Calculated properties

Bi2 Br1 Cl4 I1, 2D sheet
functional: DFT-PBEsol
remark: doubtful
CBM depth below vacuum: 4.26 eV